Calculated properties

monoclinic Al5P2As3 [C2] by GGA-PBEsol -> formation energy -0.49 eV/atom
Ti6In2CN [Fm-3m] by LDA -> formation energy -0.88 eV/atom